First-principles data

We ran r2SCAN meta-GGA on Sc₆Sb₃As₂Te (space group C2/m, #12) and found that its ⟨V_Bader⟩(Sc) is 11.9 Å³, its ⟨V_Bader⟩(Sb) is 37.3 Å³, its ⟨V_Bader⟩(As) is 32.5 Å³ and its ⟨V_Bader⟩(Te) is 36.3 Å³.
When C₁₉H₁₄F₃N₃ (space group P1̄, #2) is calculated with r²SCAN+rVV10, the calculated direct gap Eg^dir is 2.29 eV.
When VF₃ (space group I4₁/a, #88) is calculated with r²SCAN+U, the absolute difference between majority- and minority-spin VBM energies is 3.81 eV and the opposite-spin CBM relative to the overall CBM is 1.35 eV.
We ran r²SCAN+rVV10 on TlAuPSe₂S (space group C2/m, #12) and found that its electron occupation of the 4p subshell per selenium atom is 4.4, its barycentre of the filled part of the Se 4p band referenced to the valence band edge Ev is -2.93 eV, its electron occupation of the 3p subshell per sulfur atom is 4.5 and its barycentre of the filled part of the S 3p band referenced to the valence band edge Ev is -2.73 eV.
When La₂AcPuO₈ (space group P2/m, #10) is calculated with r²SCAN+U, the calculated direct gap Eg^dir is 1.19 eV and the calculated band gap including spin-orbit coupling is 1.12 eV.
We ran r2SCAN meta-GGA on Ca₅PdPt₂ (space group I4/mcm, #140) and found that its electron occupation of the 4d subshell per palladium atom is 9.7, its centroid of the occupied Pd 4d PDOS (EF = 0) is -2.53 eV, its electron occupation of the 5d subshell per platinum atom is 9.5 and its centroid of the occupied Pt 5d PDOS (EF = 0) is -3.10 eV.
When NaMgPuCl₆ (space group P3̄1c, #163) is calculated with r²SCAN+rVV10 shifted to the HSE06 gap, the long-wavelength refractive index is 1.67, the ε_inf is 2.78, the refractive index n (λ = 589 nm) is 1.68, the long-wavelength Δn is 0.037, the birefringence (λ = 589 nm) is 0.040 and the Abbe no. is 54.
We ran r2SCAN meta-GGA on Y2PtCu3Al4 (space group P-4m2) and found that its shortest Cu–Al bond length is 2.39 Å, its shortest Pt–Al bond length is 2.46 Å and its shortest Y–Cu bond length is 3.15 Å.
When Ba6Sb2AsN (space group P21/c) is calculated with r²SCAN+rVV10 shifted to the HSE06 gap, the long-wavelength refractive index is 2.79, the ε_inf is 7.81, the refractive index n (λ = 589 nm) is 3.57, the long-wavelength Δn is 0.087, the birefringence (λ = 589 nm) is 0.297 and the E_onset (direct absorption, α = 1/μm) is 1.72 eV.
When hexagonal BaAl₂O₄ (space group P6₃, #173) is calculated with r2SCAN meta-GGA, the bulk modulus is 92 GPa.
We ran r²SCAN+rVV10 shifted to the HSE06 gap on Y2MgSe4 (space group Pnma) and found that its E_onset (direct absorption, α = 1/μm) is 3.39 eV, its calculated excess of the optical onset over the energy gap is 0.47 eV, its E_onset (direct absorption, α = 10/μm) is 3.72 eV, its 589 nm absorption coefficient due to k-conserving transitions is 0.00 per μm and its maximum theoretical PV efficiency for a 0.5-micrometer-thick absorber (direct absorption only) is 2.1 %.
We ran r2SCAN meta-GGA on IrPdB (space group Fdd2, #43) and found that its reflectivity at 450 nm is 49 %, its reflectivity at 550 nm is 49 %, its reflectivity at 633 nm is 52 % and its reflectivity at 650 nm is 53 %.